First-principles data

crystal & system & functional & remark & result \\
\hline
amorphous mixed oxide of indium, gallium and zinc in the atomic proportions 5:1:6 & O atom (bonded to 4 Zn; 3.18 Å from the defect) at an O vacancy (charge 0; the missing O was bonded to 2 In and 2 Zn; nearest metals Zn at 1.7 Å, In at 1.8 Å, In at 2.0 Å, Zn at 2.4 Å and Zn at 3.1 Å) & DFT-r2SCAN & not checked against measurements; a learned potential made the glass; with the core hole its sign may differ & initial-state O 1s binding-energy shift (relative to its element's mean in the defect-free film) 0.03 eV; initial-state O 1s binding-energy shift (relative to the same atom without the defect) 0.04 eV \\
CH$_{3}$C(O)$_{2}$CHC(CH$_{3}$)O* on Ru(10$\bar{1}$5) & - & rev-vdW-DF2 & - & net Bader charge on the adsorbate -1.47 e; work function change on adsorption (one adsorbate per 1.35 nm²) -0.45 eV; highest harmonic wavenumber of the adsorbate 3045 cm-1 \\